First-principles data

At the HISS level, a (110)-oriented surface of Sc-Mo-Mn compound Sc2MoMn (P4mm) (slab thickness = 4.3 Å) shows a density of states within about 0.2 eV of the Fermi level of 0.931 states/eV per atom.
According to vdW-DF-cx, a (110)-oriented surface of Co2ZnSi (cobalt zinc silicide) (Fm-3m) (slab thickness = 3.9 Å) (remark: doubtful: the average over energy may be far from the value at the Fermi level itself, and can even change the other way) has a density of states within about 0.2 eV of the Fermi level of 1.604 states/eV per atom.
At the LDA level, MoCo3Al2 (P4/mmm) shows a density of states within about 0.2 eV of the Fermi level of 0.493 states/eV per atom.
At the LDA level, the Ti-Ni compound Ti5Ni3 (P4/mmm) shows a density of states within about 0.2 eV of the Fermi level of 1.116 states/eV per atom.
At the PBEsol level, the (001) surface of HfCrP (Pnma) (11.2 Å film) shows a density of states within about 0.2 eV of the Fermi level of 0.751 states/eV per atom, a spin polarisation near the Fermi level of 24.47 % and a largest spin moment on one atom of 0.647 μB.
According to r²SCAN+D3(BJ)+SOC, VTe2 (vanadium ditelluride) (R3m) has a density of states within about 0.2 eV of the Fermi level of 0.230 states/eV per atom, a largest spin moment on one atom of 1.259 μB and a largest orbital moment on one atom, in size of 0.010 μB.
According to HSE06, a (10-11)-oriented surface of Au-Ag-Zn compound Au2AgZn4 (R-3m) (slab thickness = 3.7 Å) has a density of states within about 0.2 eV of the Fermi level of 0.250 states/eV per atom.
At the PBEsol level, a (100)-oriented surface of Ni-Au-Sn compound Ni4Au2Sn7 (C2/m) (slab thickness = 6.6 Å) shows a density of states within about 0.2 eV of the Fermi level of 0.636 states/eV per atom.
According to HSE06, the (110) surface of MgSc2Co (P4/mmm) (4.4 Å film) has a density of states within about 0.2 eV of the Fermi level of 0.329 states/eV per atom and a largest spin moment on one atom of 1.601 μB.
According to r²SCAN+SOC, a (100)-oriented surface of Pd7GaAs2 (palladium gallium arsenide) (I4/mmm) (slab thickness = 7.9 Å) has a density of states within about 0.2 eV of the Fermi level of 0.398 states/eV per atom.
According to r2SCAN, a (100)-oriented surface of La-Ag-Al compound LaAg2Al2 (P4/nmm) (slab thickness = 13.2 Å) has a density of states within about 0.2 eV of the Fermi level of 0.661 states/eV per atom.
According to rev-vdW-DF2, the (110) surface of Ta4Mo5 (I4/mmm) (6.8 Å film) has a density of states within about 0.2 eV of the Fermi level of 1.031 states/eV per atom.